BiIn₂ (Fm3̄m) | DFT (PBEsol) | mean density of states in a window of roughly ±0.2 eV centred on EF: 0.671 states/eV per atom | avg. Fermi velocity vF: 5.693 10⁵ m/s